Task: estimate the r2SCAN meta-GGA result for BeAlH5 (P21, monoclinic).
Answer: E_above_hull 13 meV per atom, atomization energy per atom 2.79 eV per atom and ρ 1.10 g/cm3

Q: What does r2SCAN+rVV10 give for Cs8Br3Cl4F (C2/m, monoclinic)?
A: The occupation n_5p per Cs atom is 6.0, the occupied Cs 5p band centre relative to the VBM is -6.22 eV, the occupation n_4p per Br atom is 5.8, the occupied Br 4p band centre relative to the VBM is -0.33 eV, the occupation n_3p per Cl atom is 5.8 and the occupied Cl 3p band centre relative to the VBM is -0.63 eV.

Task: estimate the r2SCAN meta-GGA result for Co2Ni8Rh (C2/m, monoclinic).
Answer: logarithmic derivative of the magnetic moment with respect to volume 0.60 and hydrostatic bulk modulus 223 GPa

Q: What does r2SCAN+rVV10 give for UIBr2 (Cmcm, orthorhombic)?
A: The occupied Br 4p band centre relative to the VBM is -4.29 eV.

Task: estimate the r2SCAN+U result for Mn3WO6 (R3, rhombohedral).
Answer: energy separation between the spin-up and spin-down valence band maxima 0.10 eV and energy of the other spin channel's band edge above the conduction band minimum 0.14 eV

Q: What does r2SCAN meta-GGA give for TmAuGe (P63mc, hexagonal)?
A: The optical reflectivity R at 450 nm is 61 %, the optical reflectivity R at 550 nm is 57 %, the optical reflectivity R at 633 nm is 53 % and the optical reflectivity R at 650 nm is 52 %.

Task: estimate the r2SCAN with spin–orbit coupling result for TlCrRuO6 (P312).
Answer: magnetic anisotropy constant K 1.15 MJ/m³ and magnetocrystalline anisotropy energy 0.38 meV per magnetic atom

Q: What does HSE06 hybrid DFT give for NaLi2(NH)(NH2) (Pm, monoclinic)?
A: The calculated smallest valence-to-conduction band separation at the same k-point is 2.76 eV and the calculated band-gap energy (incl. SOC) is 2.50 eV.